Calculated properties

Compound & Space group & System & Theory & Result \\
\hline
Fe8Co3Pt2Ni3 & Amm2 & +0.8% biaxial strain in the (100) plane & PBEsol & a 2.572 Å; unit cell dimension b 5.170 Å; cell parameter along the c axis 28.01 Å; calculated density 10.61 g/cc; mean distance to the closest neighbouring atom 2.502 Å; d_min(Co–first shell) 2.449 Å \\
TaNb11 & Immm & -1% biaxial strain in the (010) plane & r2SCAN & a 4.615 Å; unit cell dimension b 9.507 Å; cell parameter along the c axis 9.772 Å; calculated density 9.319 g/cc; mean distance to the closest neighbouring atom 2.821 Å; d_min(Nb–first shell) 2.813 Å \\
Pr2Zr2O5S2 & I4/mmm & at 10 GPa & PBEsol & a 3.867 Å; cell parameter along the c axis 23.41 Å; calculated density 5.770 g/cc; mean distance to the closest neighbouring atom 2.216 Å; d_min(S–first shell) 2.764 Å; distance from S to its farthest first-shell neighbor 3.385 Å \\
Co2Al3 & I4/mmm & at 3 GPa & PBEsol & a 2.915 Å; cell parameter along the c axis 13.99 Å; calculated density 5.554 g/cc; mean distance to the closest neighbouring atom 2.421 Å; d_min(Al–first shell) 2.400 Å; distance from Al to its farthest first-shell neighbor 2.929 Å \\
ScPtCuIn & F-43m & - & r2SCAN & a 6.471 Å; calculated density 10.26 g/cc; mean distance to the closest neighbouring atom 2.802 Å \\
PbB2ZrO6 & R-3 & at 8 GPa & HSE06 & a 5.031 Å; cell parameter along the c axis 15.94 Å; calculated density 5.931 g/cc; mean distance to the closest neighbouring atom 1.551 Å; d_min(Pb–first shell) 2.536 Å; distance from Pb to its farthest first-shell neighbor 2.536 Å \\
Al6AsN5 & P31m & - & r2SCAN & a 5.637 Å; cell parameter along the c axis 5.191 Å; calculated density 3.567 g/cc; mean distance to the closest neighbouring atom 1.937 Å \\
Ta2Mn3Al & P4/mmm & -3.6% biaxial strain in the (110) plane & PBEsol & a 3.025 Å; cell parameter along the c axis 8.459 Å; calculated density 11.90 g/cc; mean distance to the closest neighbouring atom 2.489 Å; d_min(Ta–first shell) 2.508 Å; distance from Ta to its farthest first-shell neighbor 3.025 Å \\